First-principles data

beta-Si$_3$N$_4$ (0001) with 6.0 OH and 6.0 NH groups per nm², reaction O-H* + Ru(EtCp)2 → O-Ru(EtCp)* + EtCpH (Ru(EtCp)2 = bis(ethylcyclopentadienyl)ruthenium) at a full inhibitor layer of (dimethylamino)trimethylsilane (bound by SiMe3(NMe2) + H* → SiC3H9* + C2H7N; 2.0 per nm²), supercell area 1.50 nm², p$_{gas}$ = 10 Pa | transition-state theory on HSE06-D3(BJ)//r2SCAN+rVV10 (remark: not checked against measurements; an unconfirmed saddle; the slab has a lower form; with estimated vibrations) | log10 of the net rate per site in s⁻¹, ignoring competing reactions (150 °C) -37.7 | log10 of the net rate per site in s⁻¹, ignoring competing reactions (250 °C) -30.8 | log10 of the net rate per site in s⁻¹, ignoring competing reactions (350 °C) -26.0
bare Mo(110), reaction MoCl5 → MoCl4* + Cl* at a full inhibitor layer of methanethiol (bound by MeSH → CH3S* + ½ H2; 7.8 per nm²), less one molecule per cell,, 1.54 nm² cell, gas at 10 Pa | transition-state theory on rev-vdW-DF2//r2SCAN+rVV10 (remark: not checked against measurements; each molecule is taken to wait as the bound ion; from a constrained structure, not a true saddle; the adsorbed precursor is ionized, so this holds only at about one per cell; the inhibitors move aside, over an unknown barrier; the product can fall back, so it assumes a further step that takes 1 s; with estimated vibrations) | log10 of the net rate per site in s⁻¹, ignoring competing reactions (250 °C) -7.7 | log10 of the net rate per site in s⁻¹, ignoring competing reactions (400 °C) -6.3 | log10 of the net rate per site in s⁻¹, ignoring competing reactions (550 °C) -6.5
clean Ru(0001), reaction CoCp(CO)2 → Co(C5H5)(CO)* + CO* (CoCp(CO)2 = dicarbonyl(cyclopentadienyl)cobalt) at a full inhibitor layer of (dimethylamino)trimethylsilane (bound by SiMe3(NMe2) → SiC5H14N* + ½ H2; 1.9 per nm²), less one molecule per cell,, supercell area 1.57 nm², p$_{gas}$ = 10 Pa | transition-state theory on r2SCAN+rVV10 (remark: not checked against measurements; with estimated vibrations) | log10 of the net rate per site in s⁻¹, ignoring competing reactions (150 °C) 4.3 | log10 of the net rate per site in s⁻¹, ignoring competing reactions (250 °C) 4.2 | log10 of the net rate per site in s⁻¹, ignoring competing reactions (350 °C) 4.2
amorphous Ta2O5 with 4.7 OH per nm², reaction O-H* + Hf(MeCp)2Me2 → O-Hf(MeCp)Me2* + MeCpH (Hf(MeCp)2Me2 = dimethylbis(methylcyclopentadienyl)hafnium), 1.27 nm² cell, gas at 10 Pa | transition-state theory on HSE06-D3(BJ)//r2SCAN+rVV10 (remark: r2SCAN+rVV10 missed its lab check on sticking probabilities; one patch of a glass that a learned potential made; the slab has a lower form; with estimated vibrations) | log10 of the net rate per site in s⁻¹, ignoring competing reactions (150 °C) -4.3 | log10 of the net rate per site in s⁻¹, ignoring competing reactions (250 °C) -1.3 | log10 of the net rate per site in s⁻¹, ignoring competing reactions (350 °C) -0.8 | log10 of the net rate per site in s⁻¹, ignoring competing reactions (450 °C) -0.9
TiN(111) capped by 1 ML O in the next-layer N positions, with one in three O bearing H, reaction O-H* + Ru(tmm)(CO)3 → O-Ru(CO)3(tmm·H)* (Ru(tmm)(CO)3 = tricarbonyl(trimethylenemethane)ruthenium) at a full inhibitor layer of trimethoxy(propyl)silane (bound by Si(nPr)(OMe)3 + H* → SiC5H13O2* + CH4O; 1.8 per nm²), supercell area 1.62 nm², p$_{gas}$ = 10 Pa | transition-state theory on r2SCAN+rVV10 (remark: not checked against measurements; from a constrained structure, not a true saddle; the product can fall back, so it assumes a further step that takes 1 s; with estimated vibrations) | log10 of the net rate per site in s⁻¹, ignoring competing reactions (150 °C) -22.7 | log10 of the net rate per site in s⁻¹, ignoring competing reactions (250 °C) -21.0 | log10 of the net rate per site in s⁻¹, ignoring competing reactions (350 °C) -19.8
a-HfO$_2$ with an OH site density of 6.7 sites/nm², reaction O-H* + ZrCp(NMe2)3 → O-Zr(C5H5)(NMe2)2* + HNMe2 (ZrCp(NMe2)3 = (cyclopentadienyl)tris(dimethylamido)zirconium), supercell area 1.19 nm², p$_{gas}$ = 10 Pa | transition-state theory on optB88-vdW//r2SCAN+rVV10 (remark: r2SCAN+rVV10 missed its lab check on sticking probabilities; an upper limit; includes a rearrangement of the surface; no saddle was found; one patch of a glass that a learned potential made) | log10 of the net rate per site in s⁻¹, ignoring competing reactions (150 °C) 4.2 | log10 of the net rate per site in s⁻¹, ignoring competing reactions (250 °C) 4.1 | log10 of the net rate per site in s⁻¹, ignoring competing reactions (350 °C) 4.1 | log10 of the net rate per site in s⁻¹, ignoring competing reactions (450 °C) 4.0
a-SiO$_2$ with an OH site density of 4.1 sites/nm², reaction O-H* + Ru(EtCp)2 → O-Ru(EtCp)* + EtCpH (Ru(EtCp)2 = bis(ethylcyclopentadienyl)ruthenium) at a full inhibitor layer of CF3COOH (bound by CF3COOH + OH* → C2O2F3* + H2O; 3.4 per nm²), supercell area 1.45 nm², p$_{gas}$ = 10 Pa | transition-state theory on r2SCAN+rVV10 (remark: not checked against measurements; a higher saddle may lie on the way; crowded by its periodic images; from a constrained structure, not a true saddle; one patch of a glass that a learned potential made; the separated products may be too high; the slab has a lower form; with estimated vibrations) | log10 of the net rate per site in s⁻¹, ignoring competing reactions (150 °C) -35.8 | log10 of the net rate per site in s⁻¹, ignoring competing reactions (250 °C) -29.6 | log10 of the net rate per site in s⁻¹, ignoring competing reactions (350 °C) -25.4
bare Cu(111), reaction [C4H4N]* + Hf(NMe2)4 → NMe2* + [C4H4N]Hf(NMe2)3* (Hf(NMe2)4 = tetrakis(dimethylamido)hafnium) at a full inhibitor layer of pyrrole (bound by pyrrole → C4H4N* + ½ H2; 4.0 per nm²), less one molecule per cell,, 1.48 nm² cell, gas at 10 Pa | transition-state theory on optB88-vdW//r2SCAN+rVV10 (remark: not checked against measurements; the product can fall back, so it assumes a further step that takes 1 s; with estimated vibrations) | log10 of the net rate per site in s⁻¹, ignoring competing reactions (150 °C) -1.3 | log10 of the net rate per site in s⁻¹, ignoring competing reactions (250 °C) -4.6 | log10 of the net rate per site in s⁻¹, ignoring competing reactions (350 °C) -6.8
clean Co(0001), reaction Ru(tmm)(CO)3 → Ru(tmm)(CO)2* + CO* (Ru(tmm)(CO)3 = tricarbonyl(trimethylenemethane)ruthenium) at a full inhibitor layer of 3-hexyne (bound by hexyne → C6H9* + ½ H2; 3.4 per nm²), supercell area 1.47 nm², p$_{gas}$ = 10 Pa | transition-state theory on rev-vdW-DF2//r2SCAN+rVV10 (remark: not checked against measurements; from a constrained structure, not a true saddle; the top may be a constrained point on the way into the layer; with estimated vibrations) | log10 of the net rate per site in s⁻¹, ignoring competing reactions (150 °C) -27.6 | log10 of the net rate per site in s⁻¹, ignoring competing reactions (250 °C) -22.8 | log10 of the net rate per site in s⁻¹, ignoring competing reactions (350 °C) -19.5
amorphous WO3 with 4.1 OH per nm² (a model of tungsten's native oxide), reaction O-H* + Hf(NEtMe)4 → O-Hf(NEtMe)3* + HNEtMe (Hf(NEtMe)4 = tetrakis(ethylmethylamido)hafnium), 1.46 nm² cell, gas at 10 Pa | transition-state theory on rev-vdW-DF2//r2SCAN+rVV10 (remark: this method missed its lab check on sticking probabilities; an upper limit; no saddle was found; one patch of a glass that a learned potential made) | log10 of the net rate per site in s⁻¹, ignoring competing reactions (150 °C) 4.1 | log10 of the net rate per site in s⁻¹, ignoring competing reactions (250 °C) 4.1 | log10 of the net rate per site in s⁻¹, ignoring competing reactions (350 °C) 4.0 | log10 of the net rate per site in s⁻¹, ignoring competing reactions (450 °C) 4.0
a-Al$_2$O$_3$ with an OH site density of 7.2 sites/nm², reaction O-H* + SiMe2(NMe2)2 → O-SiMe2(NMe2)* + HNMe2 (SiMe2(NMe2)2 = bis(dimethylamino)dimethylsilane), supercell area 1.11 nm², p$_{gas}$ = 10 Pa | transition-state theory on rev-vdW-DF2//r2SCAN+rVV10 (remark: this method missed its lab check on sticking probabilities; a higher saddle may lie on the way; one patch of a glass that a learned potential made; the slab has a lower form) | log10 of the net rate per site in s⁻¹, ignoring competing reactions (150 °C) -0.6 | log10 of the net rate per site in s⁻¹, ignoring competing reactions (250 °C) -1.4 | log10 of the net rate per site in s⁻¹, ignoring competing reactions (350 °C) -2.0 | log10 of the net rate per site in s⁻¹, ignoring competing reactions (450 °C) -2.4
bare W(110), reaction AlMe3 → AlMe2* + Me* (AlMe3 = trimethylaluminium) at a full inhibitor layer of bis(dimethylamino)dimethylsilane (bound by SiMe2(NMe2)2 → SiC4H12N* + C2H6N*; 1.3 per nm²), less one molecule per cell,, 1.48 nm² cell, gas at 10 Pa | transition-state theory on r2SCAN+rVV10 (remark: not checked against measurements; from a constrained structure, not a true saddle; the product can fall back, so it assumes a further step that takes 1 s; with estimated vibrations) | log10 of the net rate per site in s⁻¹, ignoring competing reactions (150 °C) 3.4 | log10 of the net rate per site in s⁻¹, ignoring competing reactions (250 °C) 2.8 | log10 of the net rate per site in s⁻¹, ignoring competing reactions (350 °C) 2.3